DFT results

Calculations on the gas-phase reaction SMe → S + Me with PBE0-D3(BJ) yield a S-C internuclear distance to the outgoing ligand in the undissociated reactant of 1.782 Å, a Wiberg-Mayer bond order to the leaving group (total) of 1.08, a relaxed bond force constant k_relaxed for the bond that dissociates of 316 N/m, an atoms-in-molecules (AIM) charge on the leaving ligand in the reactant of 0.02 e and a ΔE_elec for dissociation into unrelaxed fragments of 354 kJ mol⁻¹.
With r2SCAN, we obtain for Cl segregated to the Rh(111)/Ru(0001) coherent interface (A = 0.75 nm² per solute, coincidence lattice of 1:1 surface meshes, azimuthal rotation 0°, Ru strained by -0.6% and -0.6%) (remark: not checked against measurements; an idealized interface, with no sites tried inside the Ru) an energy change on moving the solute from a substitutional site in bulk Rh to the most stable segregation site of -0.14 eV.
With r2SCAN+rVV10 with HSE06 band edges, we obtain for Cl on S's site in 2H-MoS2 [P63/mmc] (remark: this method missed its lab check) a (+/0) donor level above the valence band of 0.99 eV and a donor ionization energy (+/0) of 0.49 eV.
Calculations on the perfect screw dislocation in cubic boron phosphide (BP) [F4̄3m, No. 216] (Burgers vector 1/2⟨110⟩, line along ⟨110⟩, core structure: glide set, reconstructed with a double period, dipole array with cores 16 Å apart) with HSE06 on r2SCAN geometries (remark: the same calculation in r2SCAN missed its lab check; the lowest core is split in two, so its energy depends on the cell) yield a dislocation core energy difference from the r2SCAN lowest-energy core reconstruction of 0.108 eV/Å.
With r2SCAN, we obtain for Ni diffusion in bulk fcc Ag (remark: this method missed its lab check) a total activation energy for diffusion of 1.64 eV.
With rev-vdW-DF2, we obtain for P_In in free-standing monolayer InSe (remark: a lower bound, as the guest's own compounds aren't counted; not checked against measurements) an E_f (q = 0), In-rich, μ_P from black P of 2.12 eV and an E_f (q = 0), Se-rich, μ_P from black P of 1.23 eV.
Calculations on the reaction O-SiMe3* + N2O → O-SiMe2(OMe)* + N2 (oxidant's insertion; following O-H* + SiMe3(NMe2) → O-SiMe3* + HNMe2; the grafted Si is bonded to one O of the surface) on silanol-terminated SiO₂(101) in the α-cristobalite structure, αOH = 4.9 OH/nm² (single silanols only) (in-plane supercell area 1.63 nm²) with r2SCAN+rVV10 yield a formed Si-O bond length in the final state (FS) of 1.66 Å and a formed C-O bond length in the final state (FS) of 1.42 Å.
Calculations on an O atom (bonded to 1 Ga and 2 Zn; to 1 Ga and 3 Zn without the defect; 1.42 Å from the defect) at an O vacancy (charge +2; the missing O was bonded to 1 Ga and 3 Zn; nearest metals Ga at 2.1 Å, Zn at 2.4 Å, Zn at 2.4 Å, Zn at 2.6 Å and Zn at 2.9 Å) in amorphous In-Ga-Zn-O (In:Ga:Zn = 1:3:6) with r2SCAN (remark: such values missed their lab check; a learned potential made the glass; includes a lasting rearrangement of the glass) yield a nuclear quadrupole coupling constant C_Q of ¹⁷O of 4.61 MHz and an asymmetry parameter η of the electric field gradient tensor of 0.27.